TASK gives ZrMoO5 in No. 15 a theoretical max. energy gap near E_F of 2.696 eV and a theoretical E_LUMO − E_HOMO of 2.696 eV.